| Crystal | Space group | Method | Enthalpy of formation [eV atom⁻¹] | observed |
|---|---|---|---|---|
| CsTiBO4 | Imm2 | r2SCAN | -2.78 | - |
| PtSn3S2 | R32 | r2SCAN | -0.26 | - |
| YBiO2Te | I4mm | r2SCAN | -2.10 | - |
| K3TaSe4 | I-43m | r2SCAN | -1.32 | - |
| Na2AgNbSe4 | C2 | r2SCAN+rVV10 | -0.90 | - |
| Sn2OBrF | C2/m | rev-vdW-DF2 | -1.46 | - |
| RbAgS | Cmcm | r2SCAN+rVV10 | -0.78 | - |
| Ca2Pb7F18 | P42/mnm | PBEsol | -2.68 | - |
| BaIr2AsP | P31 | r2SCAN | -0.85 | - |
| ordered Zr1.5Ti0.5Sb | P-4m2 | r2SCAN | -0.73 | - |
| CsScO2 | P63/mmc | HSE06 | -2.63 | - |
| KThNbO5 | P4/nmm | r2SCAN | -3.19 | - |
| K5PdSbH2 | P4/mmm | r2SCAN | -0.42 | - |
| tetragonal CsAuBr3 perovskite | - | r2SCAN+rVV10 | -1.03 | - |
| TiWO2(PO4)2 | P1 | r2SCAN+rVV10 | -2.60 | - |
| Cu3InSe4 | P-4m2 | PBEsol | -0.24 | - |
| sodium aluminum fluoride | C2/m | r2SCAN+rVV10 | -3.33 | Na3AlF6 (P21/c): formation enthalpy -3301.2 kJ/mol |
| RbCu2S2 | I4/mmm | r2SCAN | -0.70 | - |
| Ba2S3 | I41md | r2SCAN | -1.93 | - |
| yttrium metaborate | Pca21 | r2SCAN+rVV10 | -3.00 | - |
| NaIn(CO3)2 | P21/c | r2SCAN | -1.70 | - |
| SrMgHgP2 | P21/m | r2SCAN | -0.82 | - |
| δ-tantalum oxynitride | - | r2SCAN | -2.11 | - |
| ZrTcSi | P-62m | r2SCAN | -0.95 | - |
| Hf3SnC | Pm-3m | PBEsol | -0.50 | - |
| CaWN3 | P1 | r2SCAN | -0.81 | - |
| Rh2Si | Fm-3m | r2SCAN | -0.74 | - |
| NaPd2In | I4/mmm | LDA | -0.38 | - |
| U2Os3Ga | P63/mmc | r2SCAN | -0.24 | - |
| Rb3PdC2F | P4/mmm | r2SCAN+rVV10 | -0.78 | - |
| AsP | C2/m | r2SCAN+rVV10 | 0.03 | - |
| Sn3Mo4Te8Cl6 | P312 | r2SCAN+rVV10 | -0.63 | - |